First-principles data

According to r²SCAN+rVV10, a regular In-O bond near the interface of amorphous Al2O3 on amorphous InGaZnO4 (3.3 Å into the amorphous InGaZnO4 from interface 2, total charge 0, reaction: In-O + H2 → In-H + H-O) (remark: one path at one site in one model; may include a change elsewhere in the stack; the products have a lower arrangement; not checked against measurements) has a relative energy of the final state (zero: separated neutral site and H$_2$ gas molecule) of 0.94 eV.
At the r²SCAN on HSE06 geometries level, a molybdenum substitutional on hafnium in baddeleyite-type HfO$_2$ (charge -2, spin 1, about C1 symmetry, nucleus: O with 2 Hf at 2.01 to 2.03 Å and 1 Mo at 2.06 Å, 2.06 Å from the atom with the most spin) (remark: this charge is never the stable one; in a test radical the isotropic part was over 25% off the all-electron value) shows an isotropic ¹⁷O hyperfine constant A$_{iso}$ of -3.60 MHz and an anisotropic ¹⁷O hyperfine coupling constant b (A∥ = a + 2b) of 2.54 MHz.
According to harmonic transition-state theory on optB88-vdW//rev-vdW-DF2, the reaction AlH(CH3)Cl* → AlHCl* + CH3* on Al-terminated Al3Ti(110) (remark: the same calculation in rev-vdW-DF2 missed its lab check on barriers; the saddle is mainly another motion than the bond's breaking) has a base-10 logarithm of the forward reaction rate constant in s⁻¹ at 200 °C of 7.0, a base-10 logarithm of the forward reaction rate constant in s⁻¹ at 300 °C of 8.0, a base-10 logarithm of the forward reaction rate constant in s⁻¹ at 400 °C of 8.7, a 300 °C reverse rate constant per site at unit coverages, log10(k/s⁻¹) of 11.1 and a log₁₀ of the surface reaction probability per collision from the gas phase at 300 °C of 0.0.
According to r²SCAN+rVV10//rev-vdW-DF2, the step MoOCl$_4$* + H* → MoOCl$_3$* + HCl* on the Si-terminated (112) facet of the tetragonal phase of MoSi$_2$ (remark: this method puts whole depositions too far uphill; the surface itself rearranges) has an energy change of the surface reaction, each species adsorbed on its own of 0.45 eV.